Calculated properties

With PBEsol, we obtain for the step along [1-10] on the (110) surface of Cu in Fm-3m (unreconstructed, one layer high) (remark: not checked against measurements; not converged with the slab's thickness or the k-mesh; not resolved from the numerical error) an A in the step energy per length β(w) = β0 + A/w² (w = terrace width) of 76 meV Å.